Q: What does PBEsol+D3(BJ)-ATM give for ScInLa2Se6 (Pm) (remark: doubtful: it includes the strain energy of another functional's geometry)?
A: The mixing energy relative to ScLaSe3 and InLaSe3 in the P21/m structure is 19.5 meV atom⁻¹.